{"compound": "NaCu₅O₈Se₂Cl₃", "space_group": "No. 62", "method": "r2SCAN+U", "enthalpy of formation [eV per atom]": -0.98}
{"compound": "Lu₂Ba₃O₅Te", "space_group": "No. 123", "method": "r2SCAN + spin-orbit coupling", "valence-band spin splitting [meV]": 0.00, "valence-band spin-splitting coefficient α [eV Å]": 0.00, "conduction-band spin splitting Δ_c [meV]": 0.00, "conduction-band spin-splitting constant α [eV Å]": 0.00}
{"compound": "NbTi₂Sr₃O₉", "space_group": "No. 164", "method": "r2SCAN+U", "mean Sr Bader volume [Å3]": 15.9, "mean Ti Bader volume [Å3]": 6.9, "mean Nb Bader volume [Å3]": 8.9, "mean O Bader volume [Å3]": 12.8}
{"compound": "C₁₂H₁₁BrN₂O₂S", "space_group": "No. 2", "method": "r2SCAN+rVV10", "mean C Bader volume [Å3]": 9.7, "mean H Bader volume [Å3]": 4.8, "mean O Bader volume [Å3]": 18.2, "mean N Bader volume [Å3]": 13.6, "mean S Bader volume [Å3]": 21.2, "mean Br Bader volume [Å3]": 41.8}
{"compound": "Zn₃Rh₄Mn", "space_group": "No. 47", "method": "r2SCAN meta-GGA", "small-sphere absorption in water over the 400–700 nm range [μm²/μm³]": 16, "small-sphere absorption in water over the 700–1350 nm range [μm²/μm³]": 6.2}
{"compound": "YbLa₂Se₄", "space_group": "No. 122", "method": "r2SCAN+rVV10", "volume per atom [Å^3/atom]": 25.8}
{"compound": "NbRu₂Ge", "space_group": "No. 139", "method": "r2SCAN meta-GGA", "electric field gradient V_zz at Ru [×10²¹ V/m²]": 3.45, "η of the EFG at Ru": 0.00, "absolute value of eQV_zz/h at the ruthenium nucleus [MHz]": 38.3, "highest NQR transition frequency for Ru [MHz]": 11.5, "electric field gradient V_zz at Nb [×10²¹ V/m²]": -1.69, "η of the EFG at Nb": 0.00}
{"compound": "PdNi₃Ti₂ZrAs₄", "space_group": "No. 6", "method": "r2SCAN meta-GGA", "electric field gradient V_zz at Zr [×10²¹ V/m²]": 4.81, "η of the EFG at Zr": 0.99, "absolute value of eQV_zz/h at the zirconium nucleus [MHz]": 20.5, "highest NQR transition frequency for Zr [MHz]": 5.42}
{"compound": "CaZn2AlSi", "space_group": "Imm2", "method": "r2SCAN meta-GGA", "mean Ca Bader volume [Å3]": 13.9, "mean Zn Bader volume [Å3]": 19.4, "mean Al Bader volume [Å3]": 11.3, "mean Si Bader volume [Å3]": 27.1}
{"compound": "Bi₆GeTe₁₀", "space_group": "No. 166", "method": "r2SCAN+rVV10", "bulk/shear modulus ratio": 1.56, "speed of longitudinal sound waves [km s⁻¹]": 2.77, "shear wave velocity [km s⁻¹]": 1.63, "mean sound speed [km s⁻¹]": 1.80, "characteristic Debye temperature Θ [K]": 166, "κ_L,min [W/mK]": 0.32}
{"compound": "ZnNi₃La₄", "space_group": "No. 25", "method": "r2SCAN meta-GGA", "reflectivity at 450 nm [%]": 57, "reflectivity at 550 nm [%]": 56, "reflectivity at 633 nm [%]": 56, "reflectivity at 650 nm [%]": 57}
{"compound": "YbCs₂Br₂F₂", "space_group": "No. 139", "method": "r2SCAN+rVV10", "volume per atom [Å^3/atom]": 28.2}
{"compound": "AuNa₃S₂", "space_group": "No. 167", "method": "r2SCAN + spin-orbit coupling", "valence-band spin splitting [meV]": 0.00, "valence-band spin-splitting coefficient α [eV Å]": 0.00, "conduction-band spin splitting Δ_c [meV]": 0.00, "conduction-band spin-splitting constant α [eV Å]": 0.00}
{"compound": "RbCaN₃H₆", "space_group": "No. 15", "method": "r2SCAN shifted to the HSE06 gap", "direct absorption onset at α = 1 μm⁻¹ [eV]": 3.65, "calculated absorption threshold measured from the band-gap energy [eV]": 0.17, "direct absorption onset at α = 10 μm⁻¹ [eV]": 5.85, "α_direct at λ = 589 nm [per μm]": 0.00, "theoretical maximum power conversion efficiency of a 0.5 μm thick solar cell from direct absorption [%]": 0.6}
{"compound": "MoNaRb₂F₆", "space_group": "No. 225", "method": "r2SCAN+U", "Curie-Weiss temperature θ_CW [K]": -1.4}
{"compound": "TaRu3", "space_group": "Pnma", "method": "r2SCAN meta-GGA", "interband part of Im ε(ω) at a photon energy of 0.5 eV": 144, "interband part of Im ε(ω) at a photon energy of 0.75 eV": 108, "interband part of Im ε(ω) at a photon energy of 1 eV": 69, "interband part of Im ε(ω) at a photon energy of 1.25 eV": 54, "interband part of Im ε(ω) at a photon energy of 1.5 eV": 52, "interband part of Im ε(ω) at a photon energy of 2 eV": 41}
{"compound": "SnZn₂Pd₄Ti", "space_group": "No. 123", "system": "119Sn Mössbauer spectrum", "method": "r2SCAN meta-GGA", "Sn IS vs. CaSnO₃ or SnO₂ [mm/s]": 1.44, "quadrupolar splitting for Sn [mm/s]": -0.07, "electric field gradient V_zz at Sn [×10²¹ V/m²]": 0.86, "η of the EFG at Sn": 0.00}
{"compound": "V₂NdK₃O₈", "space_group": "No. 11", "method": "r2SCAN meta-GGA", "electron effective mass [m0]": 15.00}
{"compound": "Ga₄CuBa₂Ge₃", "space_group": "No. 115", "method": "r2SCAN meta-GGA", "distance between the nearest copper and gallium atoms [angstrom]": 2.61, "distance between the nearest gallium and germanium atoms [angstrom]": 2.61, "distance between the nearest barium and copper atoms [angstrom]": 3.43}
{"compound": "AlZnNiSc", "space_group": "No. 216", "method": "r2SCAN meta-GGA", "small-sphere absorption in water over the 400–700 nm range [μm²/μm³]": 16, "small-sphere absorption in water over the 700–1350 nm range [μm²/μm³]": 4.8}
{"compound": "Nb₂TiSb", "space_group": "No. 40", "method": "r2SCAN meta-GGA", "interband part of Im ε(ω) at a photon energy of 3 eV": 18, "interband part of Im ε(ω) at a photon energy of 5 eV": 9.0}
{"compound": "ZrNb2Mn3", "space_group": "P4/mmm", "method": "r2SCAN meta-GGA", "spontaneous magnetization [T]": 0.56, "spin polarization at the Fermi level [%]": -33}
{"compound": "Sn₂IrLa", "space_group": "No. 63", "method": "r2SCAN meta-GGA", "DOS at the Fermi level [per eV per atom]": 0.44}
{"compound": "Ga₂MnPoO₈", "space_group": "No. 65", "method": "HSE06 hybrid DFT", "calculated minimum direct energy gap [eV]": 1.33, "calculated energy gap including spin-orbit interaction [eV]": 1.36}